First-principles data

Compound	Symmetry	Case	Functional	Remark	Result
tausonite (STO)	-	Ta_Ti defect, each chemical potential set to the energy per atom of the pure element	rev-vdW-DF2 with HSE06 band edges	not checked against measurements	ΔH_f (E_F = E_VBM + E_g/2) -0.59 eV; most stable charge state with the Fermi level at midgap 1 e
single hydrogen atom at an oxygen vacancy site in amorphous In-Ga-Zn oxide, cation ratio In:Ga:Zn = 1:2:1	-	-	HSE06 (relaxed in HSE06)	a learned potential made the glass; not checked against measurements	site-to-site standard deviation of the H incorporation energy into the vacancy from H2 gas, per H, q = 0 (empty) and q = +1 (filled), E_F at the CBM 0.33 eV; site-to-site standard deviation of the H incorporation energy into the vacancy from H2 gas, per H, q = +2 (empty) and q = +1 (filled), E_F at the CBM 0.53 eV
BBr2⁺ + Cl + 2e⁻ channel in electron ionization of gaseous BClBr2	-	-	r2SCAN-D4//ωB97X-D3(BJ)	not checked against measurements	0 K thermochemical threshold energy 12.14 eV
solid Hf(C16H36N4P2)(Me)2 (C16H36N4P2 has SMILES CC(C)(C)[N-]P1N(C(C)(C)C)P([N-]C(C)(C)C)N1C(C)(C)C)	-	molecular crystal, space group P212121, 4 formula units per primitive cell, an ordered model of a disordered crystal	PBE0-D4//rev-vdW-DF2	the same calculation in rev-vdW-DF2 missed its lab check on differences between like compounds	static sublimation energy without vibrational contributions 105.9 kJ/mol; subl. enthalpy (298 K, ΔE_static − 2RT approximation) 100.9 kJ/mol; van der Waals (D4) contribution to the static-lattice sublimation energy 122.4 kJ/mol
dissociative (e,2e) reaction of gas-phase RhCl(CO)3 leading to neutral Rh(CO)3 and the Cl⁺ ion	-	-	ωB97M-V//ωB97X-D3(BJ)	not checked against measurements	0 K thermochemical threshold energy 16.69 eV
Al3Ti	I4/mmm	off-center F on Al's site, the 4d Al site, D022 structure	PBEsol + defect scattering theory	not checked against measurements	average residual resistivity per at.% over crystal directions, dilute limit 24.0 μΩ cm per at.%
F-adsorbed cubic TaN(100) (θ = 1.3 F/nm², initially adsorbate-free surface)	-	A = 0.77 nm² per surface cell	r2SCAN+rVV10	from a provisional projection; the starting surface has a lower form	mean ICOHP per F–Ta bond, added F with 1 Ta neighbours -6.29 eV; mean ICOBI per F–Ta bond, added F with 1 Ta neighbors 0.69
gas-phase insertion Si(CH3)3(N(CH3)2) + SiF2 → CH3N(CH3)Si(CH3)2SiF2CH3	-	-	transition-state theory with Eckart tunneling on r2SCAN-D4//ωB97X-D3(BJ)	the same calculation in ωB97M-V missed its lab check on rates; may be far slower at low pressure	log10 k at 100 °C (high-pressure limit, k in cm³ molecule⁻¹ s⁻¹) -29.0; log10 k at 200 °C (high-pressure limit, k in cm³ molecule⁻¹ s⁻¹) -26.3; log10 k at 300 °C (high-pressure limit, k in cm³ molecule⁻¹ s⁻¹) -24.4; log10 k at 400 °C (high-pressure limit, k in cm³ molecule⁻¹ s⁻¹) -23.2
bare TiN(100)	-	reaction Ru(chd)(CO)3 → C9H7O3Ru* + H* (by C-H scission, on the surface's metal atoms; Ru(chd)(CO)3 = tricarbonyl(1,3-cyclohexadiene)ruthenium), 1.16 nm² cell	optB88-vdW//r2SCAN+rVV10	r2SCAN+rVV10 missed its lab check on barriers; a higher saddle may lie on the way	activation energy from the adsorbed state 1.18 eV; transition-state energy referenced to the reactants at infinite separation -0.16 eV
Cl-terminated Si0.5Ge0.5(100)-(2×1) with one Cl per dimer atom	-	etch step (*Ge)2SiCl2 + HCl(g) → (*Ge)SiCl3 + *GeH (HCl breaking the Si-Ge back bond; once the site has reacted with 1 HCl), at the Si atom initially bonded to two Cl (2.05, 2.07 Å) and two Ge (2.40, 2.41 Å), 2.41 Å bond cleaved, 1.22 nm² surface cell	transition-state theory on RPBE//r2SCAN+rVV10	r2SCAN+rVV10 missed its lab check on barriers; includes the strain of a crowded layer; one random arrangement of the alloy	log₁₀ of the barrier-crossing rate (s⁻¹ per free site) from the gas phase at 25 °C and 1 Torr -31.5; log₁₀ of the barrier-crossing rate (s⁻¹ per free site) from the gas phase at 250 °C and 1 Torr -17.0; log₁₀ of the barrier-crossing rate (s⁻¹ per free site) from the gas phase at 600 °C and 1 Torr -9.1
non-crystalline Al2O3 with 7.2 surface OH groups per square nanometer	-	MoOCl4 adsorbed on a full inhibitor layer of (dimethylamino)trimethylsilane (bound by SiMe3(NMe2) + H* → SiC3H9* + C2H7N; 2.7 per nm²), slab cell with a surface area of 1.11 nm²	transition-state theory on HSE06-D3(BJ)//r2SCAN+rVV10	not checked against measurements; one patch of a glass that a learned potential made; the slab has a lower form; with estimated vibrations	Arrhenius E_a for molecular desorption at 400 °C 0.72 eV; log10 k_des (k_des in s⁻¹) for desorption of the intact molecule at 250 °C 9.6; log10 k_des (k_des in s⁻¹) for desorption of the intact molecule at 400 °C 11.2; log10 k_des (k_des in s⁻¹) for desorption of the intact molecule at 550 °C 12.1
NiAl	Pm-3m	Cl trapped at a vacancy of Ni	PBEsol on rescaled r2SCAN geometries	not checked against measurements; the small cell strains the interstitial, raising its energy	common logarithm of the vacancy content per matrix atom that puts half of the Cl in Cl–vacancy complexes at 100 °C -42.5; common logarithm of the vacancy content per matrix atom that puts half of the Cl in Cl–vacancy complexes at 400 °C -23.8; common logarithm of the vacancy content per matrix atom that puts half of the Cl in Cl–vacancy complexes at 800 °C -15.2
clean tungsten (110) surface	-	ordered monolayer of the carboxylic acid C19H38O2 (R-COOH → RCOO* + ½ H2, R = octadecyl), molecules packed at 4.72 per nm², 1 to a cell	optB88-vdW on rev-vdW-DF2 geometries	not checked against measurements; noisy by about 0.05 eV	work function of the unfunctionalized surface 5.07 eV
bare Co(0001)	-	reaction [C2H3O2]* + Hf(NMe2)4 → NMe2* + [C2H3O2]Hf(NMe2)3* (Hf(NMe2)4 = tetrakis(dimethylamido)hafnium) at a full inhibitor layer of acetic acid (bound by AcOH → C2H3O2* + ½ H2; 6.8 per nm²), less one molecule per cell,, 1.47 nm² cell	r2SCAN+rVV10	not checked against measurements; from a constrained structure, not a true saddle; the true top may be higher	transition-state energy referenced to the reactants at infinite separation 1.15 eV; activation energy from the adsorbed state 1.76 eV
methylated amorphous SiO2 (a model of SiOCH), with 2.8 Si-CH3 and 1.4 OH per nm²	-	reaction O-H* + Ru(C6H6)(chd) → O-Ru(C6H6)(chd·H)* (Ru(C6H6)(chd) = (benzene)(1,3-cyclohexadiene)ruthenium) at a full inhibitor layer of acetic acid (bound by AcOH + OH* → C2H3O2* + H2O; 0.7 per nm²), 1.45 nm² cell, gas at 10 Pa	transition-state theory on r2SCAN+rVV10	not checked against measurements; a spectator ligand has slipped on or left its metal; from a constrained structure, not a true saddle; one patch of a glass that a learned potential made; the slab may have a lower form; with estimated vibrations	activation energy for reaction out of the adsorbed state from the Arrhenius equation at 250 °C 2.14 eV; log10 of the pre-exponential factor for the reaction from the adsorbed state in s⁻¹ at 250 °C 11.5; log10 of the rate constant from the adsorbed state in s⁻¹ at 250 °C -9.1; log10 k_r (reverse reaction, k_r in s⁻¹) at 250 °C 5.0; log10(r_fwd / s⁻¹) per site at 250 °C, reverse reaction neglected -18.1
rhombohedral BTO	R3m, #160	Cr_i defect	r2SCAN with HSE06 band edges	a lower state may be missing; less sure for a partly filled d or f shell; an unsure finite-size correction; a charge may not be stable; the host's gap is unsure	charge-state transition level (+4/+5) referenced to the VBM 0.88 eV; charge-state transition level (+4/+5) under the CBM 3.08 eV